Calculated properties

Calculations on intermetallic Co2AgCu3 (space group No. 123) with r2SCAN+rVV10 yield a magnetic moment per atom of 0.62 μB per atom.
With mBEEF, we obtain for CsCrSO6 (space group P312) (on the lattice of CsMoSO6) a magnetic moment per atom of 0.11 μB per atom.
Calculations on Cu6AlGaPtO8 (space group No. 216) with PBEsol yield a magnetic moment per atom of 0.29 μB per atom.
Calculations on CrAsS4 (space group No. 12) (starting from C2/m structure 2) with r2SCAN+rVV10 yield a magnetic moment per atom of 0.43 μB per atom.